1. Li3B5O8(OH)2 in P41212, #92: r²SCAN nearest neighbours (H–O) 0.97 Å, nearest neighbours (B–O) 1.36 Å, nearest neighbours (Li–O) 1.96 Å
2. ScFe3B2 in P6/mmm, #191: r²SCAN unscreened plasma energy of free electrons 4.28 eV, least unscreened plasma energy over polarisations 2.73 eV, lowest plasmon 8.28 eV, plasmonic quality −ε1/ε2 at 633 nm 0.15, sunlight absorbed by an opaque piece 40 %, daylight through a 10 nm film 25 %
3. K2PmPuO6 in Fm-3m, #225: r²SCAN sizes of spin moments without 4f moments (with spin-orbit coupling, Pu) 1.09 μB
4. CsKPdS2 in Imm2, #44: r2SCAN+rVV10 distance to the next valence band 0.62 eV